According to PBEsol, Te substituting for P in InB2P2As [I-4m2] (1 in 10) has a substitution energy of 1.83 eV. At the PET-OMAD-S (machine-learned potential) level, Li_Zn in β-brass (CuZn) [Pm-3m, No. 221] (substitution level 1/16) shows a substitution energy of -0.01 eV. According to r2SCAN+D3(BJ), Br_S in Hf2ZrS2Se4 [Cm, No. 8] (substitution level 1/6) (remark: doubtful) has a substitution energy of 0.27 eV. According to MACE-MPA-0 (machine-learned potential), Al_Si in SiCO4 [C2221, No. 20] (substitution level 1/4) has a substitution energy of 0.94 eV. At the MACE-MPA-0+D3(BJ) (machine-learned potential) level, C_N (site 2 of 4) in Ge3Si3N8 [C2, No. 5] (substitution level 1/16) shows a substitution energy of 2.46 eV. According to PBEsol, Mo_W in delta-WN [P-6m2, No. 187] (substitution level 1/18) has a substitution energy of -0.62 eV. According to MACE-MPA-0 (machine-learned potential), O_N in TaNbN2 [P-6, No. 174] (substitution level 1/18) has a substitution energy of -1.16 eV. According to PBEsol, Hg_Al in GaAlInP3 [P3m1, No. 156] (substitution level 1/4) has a substitution energy of 2.03 eV. At the r2SCAN+rVV10 level, In_Si in SiGe11 [P3m1, No. 156] (substitution level 1/4) (remark: doubtful: it includes the strain energy of another functional's geometry) shows a substitution energy of 0.57 eV. According to PET-MAD-S 1.6 (machine-learned potential), I substituting for Se in PdTeSe [P3m1] (1 in 9) has a substitution energy of 0.30 eV. According to optB86b-vdW, Sb_Ge in LaAl2Ge2 [P-3m1, No. 164] (substitution level 1/12) (remark: doubtful: it includes the strain energy of another functional's geometry) has a substitution energy of 0.43 eV. According to r2SCAN+rVV10, P_S (site 1 of 7) in W2Mo2S7Te [P3m1, No. 156] (substitution level 1/21) has a substitution energy of 1.78 eV. According to PBE+D4, Zn substituting for Ag (9-fold site) in Ag5O6I [R-3c] (1 in 10) (remark: doubtful: it includes the strain energy of another functional's geometry) has a substitution energy of -2.41 eV. According to PET-OMAD-S (machine-learned potential), Lu_Sr in SrCu2O3 [Pmmn, No. 59] (substitution level 1/8) has a substitution energy of 0.21 eV. According to AM05, Cl_I in Th2SbO2I [P4mm, No. 99] (substitution level 1/4) (remark: doubtful: it includes the strain energy of another functional's geometry) has a substitution energy of -0.95 eV. At the PBEsol level, B_C in HfZr2CN2 [P-3m1, No. 164] (substitution level 1/4) shows a substitution energy of 0.95 eV. According to PET-OMat-S (machine-learned potential), Cd substituting for Li in LiAuS [Fddd] (1 in 8) has a substitution energy of 2.13 eV. According to PBE, Mn_Al in A15 Mo3Al (substitution level 1/8) has a substitution energy of 1.38 eV. According to r2SCAN, Nb_Ti in FeB-type TiB (substitution level 1/16) has a substitution energy of 0.05 eV. According to PBE+D3, O_N (site 4 of 4) in GeSi2N4 [R3m, No. 160] (substitution level 1/16) (remark: doubtful: it includes the strain energy of another functional's geometry) has a substitution energy of -0.71 eV. At the vdW-DF-C09 level, Pd_Cu in CoCuSi4 [R-3m, No. 166] (substitution level 1/4) (remark: doubtful: it includes the strain energy of another functional's geometry) shows a substitution energy of -1.03 eV. According to r2SCAN, Al_Ge in GeSi5 [P2/m, No. 10] (substitution level 1/4) (remark: doubtful: it includes the strain energy of another functional's geometry) has a substitution energy of 0.83 eV. According to SevenNet-l3i5 (machine-learned potential), O substituting for N (site 1 of 6) in InGa5N6 [Cm] (1 in 18) has a substitution energy of -1.84 eV. At the PBE level, N_O in YAuO2 [P63/mmc, No. 194] (-1.5% (0001) epitaxial strain, dopant fraction 1/16) shows a substitution energy of 4.58 eV.